First-principles data

Calculations on Li2PdBr6 (P-31m) with GW (G0W0@r²SCAN) yield a calculated maximum bandgap in the neighbourhood of the Fermi energy of 2.795 eV and a calculated electronic gap between occupied and empty levels of 2.795 eV.
With HSE06, we obtain for Rb2NaCrCl6 (Fm-3m) a calculated maximum bandgap in the neighbourhood of the Fermi energy of 3.881 eV, a calculated electronic gap between occupied and empty levels of 3.881 eV and a largest single-site spin moment (m_max) of 2.920 Bohr magnetons.
With HSE06, we obtain for Se substituting for Sb in Ca3NSb (P63/mmc) (1 in 6) a calculated maximum bandgap in the neighbourhood of the Fermi energy of 1.239 eV and a calculated electronic gap between occupied and empty levels of 0.000 eV.
With WC, we obtain for a neutral magnesium monovacancy (V_{Mg}) (site 3 of 3) in ordered Mg0.75Zn0.25O (C2/m) (32-atom supercell) a calculated maximum bandgap in the neighbourhood of the Fermi energy of 2.433 eV and a calculated electronic gap between occupied and empty levels of 0.000 eV.
With HSE06, we obtain for Li4TeO5 (P-1) a calculated maximum bandgap in the neighbourhood of the Fermi energy of 5.059 eV and a calculated electronic gap between occupied and empty levels of 5.059 eV.
With DD-r²SCANH, we obtain for Se substituting for Te in RhTe6Br3 (R-3c) (8.33% Se) a calculated maximum bandgap in the neighbourhood of the Fermi energy of 1.761 eV and a calculated electronic gap between occupied and empty levels of 1.761 eV.
With HSE06, we obtain for a copper-for-cadmium substitution (Cu_{Cd}) in Mg2CdZnS4 (I-42m) (1 in every 4 substituted) a calculated maximum bandgap in the neighbourhood of the Fermi energy of 1.987 eV, a calculated electronic gap between occupied and empty levels of 1.365 eV, a total spin moment per cell of 1 Bohr magnetons and a largest single-site spin moment (m_max) of 0.573 Bohr magnetons.
Calculations on ZnIn2SnO6 (R3) with PBEsol yield a calculated maximum bandgap in the neighbourhood of the Fermi energy of 1.173 eV and a calculated electronic gap between occupied and empty levels of 1.173 eV.